compound; symmetry; functional; electronic permittivity
KPb3SbTe5; R3m, rhombohedral; r²SCAN; 16.64